First-principles data

Within GGA-PBEsol, Ta solute atom in the Σ9 (221)/[1-10] symmetric tilt GB of face-centred cubic Ir (one solute atom per 0.89 nm²) (remark: the same calculation in r2SCAN missed its lab check) is found to have a segregation energy from a substitutional site in bulk Ir (negative if bound) (most stable site) of -0.26 eV.